Computed values

Q: What does rev-vdW-DF2 give for the band of the Si-Cl stretch of Cl bonded to Si (mixed with the motion of the slab's own bonds; one mode per cell) at the reacting site after the step SiH3Cl(g) → SiH3* + Cl* (at two bonded surface atoms (bare Si and bare Si)) on otherwise hydrogen-terminated Si(110) surface (cell area 1.3 nm²) (remark: the product may have lower forms)?
A: The harmonic wavenumber is 481 cm-1.

Task: estimate the r2SCAN+rVV10 result for the band of the Si-O stretch of OH bonded to Hf and Si (mixed with the motion of the slab's own bonds; one mode per cell) at the reacting site after the step Hf-O-H* + HfCl4 → Hf-O-HfCl3* + HCl (earlier: HfCl4 binds at O-H and loses Cl as HCl, then H2O replaces the grafted group's Cl with OH, releasing HCl (three times)) on hydroxylated (101) face of α-cristobalite SiO2 with 4.9 OH nm⁻² present as single silanols (cell area 1.6 nm²) (remark: such values missed their lab check in r2SCAN+rVV10; the product may have lower forms; less sure, as it couples to atoms that were held).
Answer: harmonic wavenumber 819 cm-1 and harmonic wavenumber with D in place of H 791 cm-1